Calculated properties

tetragonal Nb6WRh (space group I4/mmm) by PET-OMAD-S (machine-learned potential) → formation energy -0.10 eV/atom
monoclinic RhPt8Al2 (space group C2/m), (001) surface plane, 5.9-Å-thick slab by PET-OMAD-S (machine-learned potential) → surface energy 1.91 J/m2
monoclinic V5Al (space group C2/m), Nb-on-vanadium substitution (Nb_V) (site 1 of 3), 1 out of 20 by HSE12 → density of states within about 0.4 eV of the Fermi level 0.499 states/eV per atom
tetragonal Ba5Au2O8 (space group I4/mmm), neutral O interstitial (O_i), 30-atom supercell, elemental reference states by DFT (LDA) (remark: doubtful: it includes the strain energy of another functional's geometry) → formation energy 0.26 eV
cubic Ba2InSbO6 (space group Fm-3m) by DFT-r2SCAN → lattice constant a 8.296 Å [observed: a = 8.269 Å (cubic, doubled cell)]
monoclinic SnFBr (space group P21/m), nanosheet, thickness 1 layer by DFT-HSE06 → calculated band gap 3.86 eV
orthorhombic La2Sb (space group Pnma), (001) surface plane, 5.2-Å-thick slab by HSE12 (remark: doubtful: it includes the strain energy of another functional's geometry) → surface energy 0.87 J/m2
Fe5Co4Si3 (space group Imm2) by SevenNet-0 (machine-learned potential) → shear modulus (Hill average) 48.65 GPa, Young's modulus (Hill average) 135.4 GPa, highest zone-centre vibration of the computed cell 360.9 cm⁻¹, energy of mixing from Fe3Si and Co3Si in the Fm-3m structure -56.26 meV/atom, Poisson's ratio (Hill average) 0.392, longitudinal speed of sound in a polycrystal 6.033 km/s
Ba2SrZn (space group P4mm), (110) surface, 11.4 Å film by DFT-PBEsol → work function 2.49 eV
orthorhombic Rh5CuAl6 (space group Immm) by DFT-PBEsol → lowest optical phonon at the zone centre (negative if imaginary) 84.35 cm⁻¹
tetragonal Sc6Pd2GaSn3 (space group I4mm) by DFT-HSE06 → formation energy -0.74 eV/atom
rhombohedral Sc3O (space group R-3c), (10-10) surface plane, 6.4-Å-thick slab by DFT-HSE06 → work function 3.12 eV
monoclinic MgCu2SiS2TeSe (space group Cm) by DFT-PBEsol (remark: doubtful) → mean electronic relative permittivity 8.339, long-wavelength refractive index (mean over directions) 2.888
V2MoIr (space group Fm-3m), Sn substituting for V, 1 in 16 by DFT-HSE06 → density of states within about 0.4 eV of the Fermi level 0.672 states/eV per atom
orthorhombic K3H2F (space group Immm), Se-on-F substitution (SeF), 1 out of 5 by SevenNet-0 (machine-learned potential) → substitution energy 3.78 eV
monoclinic ordered Cd0.4Zn0.6S0.6Se0.4 (space group Cm), neutral missing S atom (VS) (next to 1 Cd and 3 Zn), 30-atom supercell, elemental reference states by DFT-HSE06 (remark: doubtful: it includes the strain energy of another functional's geometry) → formation energy 3.41 eV
orthorhombic La3Ag2NiGaSn2 (space group Amm2) by DFT-PBEsol → volume 23.1 Å³/atom
trigonal Hf2NbVN4 (space group P3m1) by DFT-r2SCAN → density of states within about 0.4 eV of the Fermi level 0.341 states/eV per atom
Rh3Co (space group P63/mmc), neutral Rh vacancy, 24-atom cell, Co-rich by PET-OMat-S (machine-learned potential) → formation energy 1.75 eV
ScZr4Se8 (space group R-3m), neutral Zr-on-Se antisite (4-fold site), 26-atom cell by DFT-r2SCAN → mean outward shift of the defect site's first shell of neighbours -0.044 Å, largest shift of a host atom 0.210 Å
cubic Zr4Co3NiBi4 (space group P-43m) by DFT-PBEsol → formation energy -0.46 eV/atom
orthorhombic V3CrMn (space group Cmcm), (001) surface plane, 8.1-Å-thick slab by r²SCAN-L (remark: doubtful: it includes the strain energy of another functional's geometry) → surface energy 2.97 J/m2
MnPd2Sn (space group Fm-3m), (110) surface, 8.9 Å film by DFT-r2SCAN → work function 4.40 eV
MgZnO2 (space group Pmc21) by DFT-PBEsol → calculated band gap 2.02 eV [observed: Mg0.5Zn0.5O (alloy): band gap = 4.5 eV (film)]
Mn2Fe4Co (space group R3m), (11-20) surface, 3.6 Å film by DFT-r2SCAN (remark: doubtful) → density of states within about 0.2 eV of the Fermi level 0.622 states/eV per atom, spin polarisation near the Fermi level -64.44 %
monoclinic CuZnGaS3 (space group Cm) by HSEsol → calculated band gap 1.82 eV
tetragonal MgTaRh2 (space group I4/mmm), (100) surface plane, 8.4-Å-thick slab by DFT-PBEsol → surface energy 2.13 J/m2
orthorhombic Mg2CdS2Se (space group Cmc21) by DFT-HSE06 → lattice constant a 12.43 Å, lattice constant b 7.145 Å, lattice constant c 6.672 Å, density 3.410 g/cm³, mean distance to the nearest neighbour 2.489 Å, shortest distance between two atoms 2.452 Å
CoVO4 (space group Cmcm), (110) surface, 13.5 Å film by MS-PBEl (remark: doubtful: it includes the strain energy of another functional's geometry) → surface energy 1.65 J/m2
orthorhombic CaAgBi (space group Cmc21), neutral missing Ag atom (VAg), 24-atom supercell, elemental reference states by BLYP (remark: doubtful: it includes the strain energy of another functional's geometry) → formation energy -0.13 eV
monoclinic ordered Hg0.125Zn0.875Se0.125Te0.875 (space group Pm), neutral antisite Se on the Te sublattice (SeTe) (site 7 of 7), 32-atom supercell, elemental reference states by DFT-HSE06 (remark: doubtful: it includes the strain energy of another functional's geometry) → formation energy -0.28 eV
trigonal FeCo8Ni3 (space group P-31m), (10-10) surface plane, 7.4-Å-thick slab by DFT-PBEsol → surface energy 2.89 J/m2